Computed values

tetragonal Sc₃ZrPd₁₂ (#123), Ta-for-Sc substitution (site 2 of 2), site fraction 1/6 | r²SCAN+rVV10 | D(E) averaged from about 0.4 eV below to about 0.4 eV above E_F: 0.355 states/eV per atom
monoclinic BaW₂O₆ (#12), K-for-Ba substitution, site fraction 1/4 | PET-OMAD-S (machine-learned potential) | energy of substitution: 2.50 eV
PbCd3S4 (Cm) | N12 | calculated electronic band gap: 1.35 eV
orthorhombic ScCuB (#63) | DFT-PBEsol | ΔE_f: -0.50 eV/atom
CaTaAs2 (R-3m), La substituting for Ca, 1 in 7 | DFT (r2SCAN) | energy of substitution: -0.45 eV
hexagonal SnAs(101̄0) slab (#194), 3.4 Å thick | HISS (remark: doubtful: it includes the strain energy of another functional's geometry) | E_surf: 0.60 J/m²
tetragonal In₅CP₄ (#87) | vdW-DF-cx (remark: doubtful: it includes the strain energy of another functional's geometry) | ΔE_f: 0.32 eV/atom
tetragonal LaRhNiSnAs(100) slab (#129), 6.4 Å thick | PBEsol+DMFT | maximum long-time d-shell magnetic moment in the paramagnetic phase: 0.127 μB | largest unscreened (instantaneous) d-shell local moment: 1.177 μB | quasiparticle mass enhancement: 1.175